Computed values

MgZnSe2 (space group P-4m2), vanadium (V, which isn't a vacancy) on Mg's site, an ordered alloy; DD-RSH-CAM; distance between V and its nearest neighbor Se in the +1 charge state: 2.45 Å; displacement of V from the lattice site in charge state +1: 0.00 Å; distance between V and its nearest neighbor Se in the 0 charge state: 2.57 Å; displacement of V from the lattice site in charge state 0: 0.12 Å